Calculations on a fluorine-for-arsenic substitution in zinc blende GaAs (charge +1, spin 1/2, about Cs symmetry, nucleus: Ga with 3 As at 2.40 to 2.42 Å, 4.21 Å from the atom with the most spin) with HSE06 (remark: this charge is never the stable one; the isotropic part lacks core polarization) yield a principal ⁶⁹Ga hyperfine value (smallest in size) of 15.6 MHz, a principal ⁶⁹Ga hyperfine value (middle in size) of 16.2 MHz and a principal ⁶⁹Ga hyperfine value (largest in size) of 60.4 MHz.
With HSE06, we obtain for a nitrogen-for-oxygen substitution next to a nitrogen-for-oxygen substitution in monoclinic Ga2O3 (charge +1, spin 1/2, on the O site with 3 Ga at a mean 1.87 Å and the O site with 3 Ga at a mean 1.87 Å, about C2h symmetry, nucleus: Ga with 6 O at 1.93 to 2.08 Å, 3.74 Å from the atom with the most spin, mean of 4 alike) (remark: this charge is never the stable one; the isotropic part lacks core polarization) a principal ⁶⁹Ga hyperfine value (smallest in size) of -3.61 MHz, a principal ⁶⁹Ga hyperfine value (middle in size) of -4.69 MHz and a principal ⁶⁹Ga hyperfine value (largest in size) of -4.80 MHz.
With HSE06, we obtain for a magnesium-for-gallium substitution in wurtzite GaN (charge 0, spin 1/2, about C1 symmetry, nucleus: Ga with 4 N at 1.90 to 1.96 Å, 1.9 Å from the atom with the most spin, mean of 2 alike) (remark: may not be the lowest state of this charge; the cell is far too small for this state; the isotropic part lacks core polarization) a principal ⁶⁹Ga hyperfine value (smallest in size) of -29.3 MHz, a principal ⁶⁹Ga hyperfine value (middle in size) of -30.6 MHz and a principal ⁶⁹Ga hyperfine value (largest in size) of -32.0 MHz.
With HSE06, we obtain for a phosphorus-site vacancy in zinc blende GaP (F-43m) (charge 0, spin 1/2, about Cs symmetry, nucleus: Ga with 3 P at 2.38 to 2.48 Å, 3.64 Å from the atom with the most spin) (remark: this charge is never the stable one; the isotropic part lacks core polarization) a principal ⁶⁹Ga hyperfine value (smallest in size) of 756 MHz, a principal ⁶⁹Ga hyperfine value (middle in size) of 761 MHz and a principal ⁶⁹Ga hyperfine value (largest in size) of 832 MHz.
Calculations on interstitial H next to interstitial O in InGaZnO4 (P2/m) (Ga and Zn ordered in rows, charge 0, spin 1/2, about C1 symmetry, nucleus: Ga with 4 O at 1.82 to 1.86 Å, 1.82 Å from the atom with the most spin) with HSE06 (remark: this charge is never the stable one; the isotropic part lacks core polarization) yield a principal ⁶⁹Ga hyperfine value (smallest in size) of -67.1 MHz, a principal ⁶⁹Ga hyperfine value (middle in size) of -75.2 MHz and a principal ⁶⁹Ga hyperfine value (largest in size) of -75.7 MHz.